Simulation summary

When BaTeO4 (I41/a) is calculated with PBEsol, the electron effective mass is 0.49 m₀.

We ran PBEsol on a H(i)⁰ center in kieserite-type FeH2O5S (36-atom cell) (remark: not the ground state) and found that its net μ_spin per cell is 15 μB and its largest single-site spin moment (m_max) is 3.185 μB.

When an intermetallic PdNi(10-10) slab (R-3m) (4.6 Å film) is calculated with PBEsol, the total magnetic moment per atom is 0.6 Bohr magnetons per atom.

We ran PET-OMat-S (machine-learned potential) on a (100) slab of zirconium titanium nitride ZrTiN (Pmn21) (6.3 Å film) and found that its surface energy γ is 2.1 J m⁻².

We ran PET-MAD-S 1.6+D3(BJ) (machine-learned potential) on Cs2FI (P4/mbm) and found that its volume per atom is 40 A^3/atom.

We ran PET-MAD-S 1.6 (machine-learned potential) on a (11-20) slab of lithium tin nitride Li2SnN2 (P-3m1) (8.1 Å film) and found that its surface energy γ is 1.6 J m⁻².

We ran PBEsol on an Al3As4Ga2Sb(11-20) slab (R3m) (4.1 Å film) and found that its average nearest-neighbour interatomic distance is 2.426 Å, its film thickness t from the outermost nuclear positions is 3.045 Å and its shortest nearest-neighbor distance is 2.393 Å.

We ran SCAN on a neutral In vacancy (site 1 of 2) in In2Ga3AlAs6 (Pm) (24-atom cell, from the pure elements) (remark: doubtful: it includes the strain energy of another functional's geometry) and found that its E_f is 3.4 eV.